Task: estimate the ωB97M-V/SMD//B3LYP-D4 result for the attack by the O atom of aqueous NH$_{2}$OH on MoO$_{3}$ (modeled by the MoO$_{2}$(OH)-OMoO$_{2}$OH cluster) with rupture of the Mo–O bond (pathway with the entering group first bound to the metal, at 1 M etchant with 3 more explicit waters) (remark: this method missed its lab check; includes the metal's uptake of water; the metal may hold too few waters; forms with a further bridge, which can be much lower, were left out).
Answer: electronic energy ΔE of the intact-bond intermediate with a new non-aqua ligand on the metal, measured from the isolated reactants -117.2 kJ mol⁻¹, electronic energy change from the isolated reactants to transition state 2 (Mo-O bond dissociation) -72.9 kJ mol⁻¹ and electronic energy of the product complex relative to the isolated reactants -91.3 kJ mol⁻¹